Formula, Theory, Remark, Result
BaSnF6(01-12) (R-3)/CdSe(110) (F-43m) interface, r²SCAN+rVV10, -, work of separation 0.365 J m-2; smallest cross-interface atomic separation 2.18 Å; interfacial dipole energy 0.380 eV
"Al(111) (Fm-3m)/Zr3Al3C5(0001) (P63/mmc) interface, lattice match 2", r²SCAN+rVV10, -, work of separation 2.12 J m-2; smallest cross-interface atomic separation 2.68 Å; interfacial contact potential 1.41 eV
R-3c LaCuO3(01-12) on P63/mcm Nb5N6(10-10), r²SCAN+rVV10, -, work of separation 6.48 J m-2; smallest cross-interface atomic separation 1.85 Å; interfacial contact potential 2.38 eV
YSb(100) (Fm-3m)/NbO(100) (Pm-3m) interface, r²SCAN+rVV10, -, work of separation 2.32 J m-2; smallest cross-interface atomic separation 2.58 Å; interfacial contact potential 0.714 eV
Mo(110) on top of zircon-structured HfSiO4(100), r²SCAN+rVV10, this method failed a lab check: a work of adhesion's change between two substrates, work of separation 1.26 J m-2; interfacial work of adhesion (bounded above by 2γ of the metal) 1.26 J m-2; equilibrium wetting angle θeq 129 °
Fd-3m ScNi2(111) on C2/m Ni3Sn4(001), r²SCAN+rVV10, -, work of separation 2.99 J m-2; smallest cross-interface atomic separation 2.29 Å; interfacial contact potential 0.406 eV
"TaRu(110) (P4/mmm)/TiC(100) (Fm-3m) interface, lattice match 2", r²SCAN+rVV10, -, work of separation 3.63 J m-2; smallest cross-interface atomic separation 2.21 Å; interfacial contact potential -0.0779 eV
Ca4Bi2O(001) (I4/mmm)/Bi2Al4O9(010) (Pbam) interface, r²SCAN+rVV10, -, work of separation 0.590 J m-2; smallest cross-interface atomic separation 2.23 Å; interfacial dipole energy 1.26 eV
Fd-3m YNi2(110) on P63/mmc MnSb(10-10), r²SCAN+rVV10, -, work of separation 2.50 J m-2; smallest cross-interface atomic separation 2.46 Å; interfacial contact potential -1.61 eV
"Pt(100) (Fm-3m)/FePt(100) (P4/mmm) interface, lattice match 4", r²SCAN+rVV10, -, work of separation 4.76 J m-2; smallest cross-interface atomic separation 2.51 Å; interfacial contact potential 1.88 eV
Pt(111) (Fm-3m)/InBO3(10-14) (R-3c) interface, r²SCAN+rVV10, this method failed a lab check: work of separation, work of separation 1.23 J m-2
LaCuOSe(102) (P4/nmm)/Sb2Se3(100) (Pnma) interface, r²SCAN+rVV10, -, work of separation 0.539 J m-2; smallest cross-interface atomic separation 2.69 Å; interfacial dipole energy -0.0845 eV
Ta5B6(111) (Cmmm)/SrCuAs(10-10) (P63/mmc) interface, r²SCAN+rVV10, this method failed a lab check: work of separation, work of separation 2.00 J m-2
PbS(100) (Fm-3m)/BiOF(001) (P4/nmm) interface, r²SCAN+rVV10, -, work of separation 0.424 J m-2; smallest cross-interface atomic separation 2.70 Å; interfacial dipole energy 0.0929 eV
LaRu2(111) (Fd-3m)/Ru(0001) (P63/mmc) interface, r²SCAN+rVV10, -, work of separation 3.13 J m-2; smallest cross-interface atomic separation 2.60 Å; interfacial contact potential -2.33 eV
Ga2AsP(100) (P-4m2) [zincblende (110)]/Ba2PCl(10-14) (R-3m) interface, r²SCAN+rVV10, -, work of separation 0.821 J m-2; smallest cross-interface atomic separation 2.18 Å; interfacial dipole energy 2.03 eV
AlInAs2(100) (P-4m2) [zincblende (110)]/InP(110) (F-43m) interface, r²SCAN+rVV10, -, work of separation 1.82 J m-2; smallest cross-interface atomic separation 2.37 Å; interfacial dipole energy 0.0918 eV
In(101) (I4/mmm)/Ti2N(111) (P42/mnm) interface, r²SCAN+rVV10, -, work of separation 2.44 J m-2; smallest cross-interface atomic separation 2.65 Å; interfacial contact potential -0.375 eV
P4/nmm ZrS(001) on Fm-3m HfB12(100), r²SCAN+rVV10, -, work of separation 2.00 J m-2; smallest cross-interface atomic separation 1.99 Å; interfacial contact potential -1.38 eV
"BaTiF6(10-10) (R-3m)/Ga2O3(01-12) (R-3c) interface, lattice match 2", r²SCAN+rVV10, -, work of separation 1.03 J m-2; smallest cross-interface atomic separation 1.82 Å; interfacial dipole energy -0.0901 eV
In(001) (I4/mmm)/TmTl(100) (Pm-3m) interface, r²SCAN+rVV10, -, work of separation 2.28 J m-2; smallest cross-interface atomic separation 3.14 Å; interfacial contact potential 0.616 eV
LaFeO3(110) (Pnma)/NaBiO3(0001) (R-3) interface, r²SCAN+rVV10, -, work of separation 0.925 J m-2; smallest cross-interface atomic separation 2.25 Å; interfacial dipole energy 0.100 eV
MgTi2O5(001) (Cmcm)/KCl(110) (Fm-3m) interface, r²SCAN+rVV10, -, work of separation 0.514 J m-2; smallest cross-interface atomic separation 2.50 Å; interfacial dipole energy 1.10 eV
NaCl(100) (Fm-3m)/SrP(10-10) (P-62m) interface, r²SCAN+rVV10, -, work of separation 0.580 J m-2; smallest cross-interface atomic separation 2.74 Å; interfacial dipole energy -0.804 eV